monoclinic ZrO2, F(i)-Sr(Zr) complex, charge -3, atom: F with 3 Zr at 2.23 to 2.80 Å, 8 O at 2.39 to 2.85 Å and 1 Sr at 2.49 Å, part of the defect
functional: DFT (r2SCAN)
ground-state q_Bader(F): -0.81 e

α-cristobalite SiO2(101) slab with single (Q3) silanols at a coverage of 4.9 nm⁻², F atom (in CH3F4W; bonded to W; accepting an H bond from O; one of 4 alike) of the adsorbed product of the step O-WF5* + AlMe3 → O-WMeF4* + AlMe2F (earlier: WF6 binds at O-H and loses F as HF), 0.61 nm⁻² coverage
functional: r2SCAN on r2SCAN+rVV10 geometries
remark: the product may have lower forms
ground-state partial charge on F from Bader analysis: -0.62 e
Bader charge on F in the core-hole state, including the charge of the hole: 0.03 e
core-hole-induced increase in the adsorbate's Bader electron count (overestimates CT): 0.18
highest minus lowest initial-state F 1s core-level shift (CLS) among like atoms: 0.46 eV

bare monoclinic HfO2(001), F atom (bonded to C; F-C 1.36 Å; one of 3 alike) of intact adsorbed hexafluoroacetylacetone (enol), coverage 0.95 per nm²
functional: r2SCAN on r2SCAN+rVV10 geometries
remark: the surface is metastable, as it has a lower form; at best metastable, as a reacted form is lower; a bond of the surface opens
ground-state partial charge on F from Bader analysis: -0.66 e
Bader charge on F in the core-hole state, including the charge of the hole: 0.06 e
core-hole-induced increase in the adsorbate's Bader electron count (overestimates CT): 0.12
highest minus lowest initial-state F 1s core-level shift (CLS) among like atoms: 0.15 eV

clean wurtzite ZnO(10-10), F atom (bonded to Mo, and to Zn of the surface; one of 3 alike) of intact adsorbed MoF6, 0.75 nm⁻² coverage
functional: r2SCAN on r2SCAN+rVV10 geometries
remark: at best metastable, as a reacted form is lower; a bond of the surface opens
ground-state partial charge on F from Bader analysis: -0.69 e
Bader charge on F in the core-hole state, including the charge of the hole: -0.02 e
core-hole-induced increase in the adsorbate's Bader electron count (overestimates CT): 0.27
highest minus lowest initial-state F 1s core-level shift (CLS) among like atoms: 0.14 eV

pristine β-Si3N4(0001), F atom (bonded to Si of the surface; one of 2 alike) of reacted F2 (split into 2 × F (on Si)), 0.67 nm⁻² coverage
functional: r2SCAN on r2SCAN+rVV10 geometries
remark: the surface is metastable, as it has a lower form; other products may be lower
ground-state partial charge on F from Bader analysis: -0.84 e
Bader charge on F in the core-hole state, including the charge of the hole: -0.02 e
core-hole-induced increase in the adsorbate's Bader electron count (overestimates CT): 0.18
highest minus lowest initial-state F 1s core-level shift (CLS) among like atoms: 0.10 eV

4H-SiC, F(C)-C(Si) complex, 4H polytype, charge -1, on the C site with 4 Si at 1.88 to 1.90 Å and the Si site with 4 C at 1.89 to 1.90 Å, atom: F with 1 Si at 1.62 Å, part of the defect
functional: DFT (r2SCAN)
ground-state q_Bader(F): -0.92 e

bare cubic TaN(100), distorted, F atom (bonded to Ta of the surface) of adsorbed atomic F, coverage 0.65 per nm²
functional: r2SCAN on r2SCAN+rVV10 geometries
remark: the thin slab distorts; the surface is metastable, as it has a lower form
ground-state partial charge on F from Bader analysis: -0.70 e
Bader charge on F in the core-hole state, including the charge of the hole: -0.01 e
core-hole-induced increase in the adsorbate's Bader electron count (overestimates CT): 0.31

cubic CaF2 (space group #225), V(Ca)-Y(Ca) complex, q = -1
functional: DFT (r2SCAN)
Q_F (Bader, single atom at r = 1.4 Å from the defect centre): -0.81 e
Q_F (Bader, single atom at r = 1.5 Å from the defect centre): -0.81 e
average Bader charge of 4 F atoms 3.0 Å from the defect center: -0.84 e
average Bader charge of 4 F atoms 3.2 Å from the defect center: -0.83 e
average Bader charge of 2 F atoms 4.0 Å from the defect center: -0.84 e
Q_Ca (Bader, single atom at r = 4.2 Å from the defect centre): 1.69 e

bare AlN(10-10), F atom (bonded to Al of the surface; the lower in binding energy of 2 such) of reacted MoF6 (split into F4Mo (on Al and N) and 2 × F (on Al)), coverage 1.08 per nm²
functional: r2SCAN on r2SCAN+rVV10 geometries
remark: other products may be lower
ground-state partial charge on F from Bader analysis: -0.87 e
Bader charge on F in the core-hole state, including the charge of the hole: -0.01 e
core-hole-induced increase in the adsorbate's Bader electron count (overestimates CT): 0.09

hexagonal La2O3 with a bare (0001) surface, F atom (bonded to 3 La of the surface) of reacted HF (split into F (on La) and H (on O)), 0.83 nm⁻² coverage
functional: r2SCAN on r2SCAN+rVV10 geometries
remark: other products may be lower
ground-state partial charge on F from Bader analysis: -0.83 e

clean anatase TiO2(101) surface, F atom (bonded to C, and to Ti of the surface) of intact adsorbed octafluorocyclobutane, 0.86 nm⁻² coverage
functional: r2SCAN on r2SCAN+rVV10 geometries
ground-state partial charge on F from Bader analysis: -0.67 e
Bader charge on F in the core-hole state, including the charge of the hole: 0.04 e
core-hole-induced increase in the adsorbate's Bader electron count (overestimates CT): 0.06